Computed values

| Compound | Space group | Method | Remark | Heat of formation [eV/atom] |
|---|---|---|---|---|
| PbSi3C3Sn | P3m1 | r2SCAN+rVV10 | - | 0.4 |
| MnMg4S5 | P3m1 | DFT-PBEsol | doubtful: it includes the strain energy of another functional's geometry | -1.2 |
| LuTaO4 | I-4m2 | DFT-PBE | doubtful: it includes the strain energy of another functional's geometry | -3.1 |
| GaAl2P2N | Imm2 | PET-OMat-S (machine-learned potential) | - | -0.5 |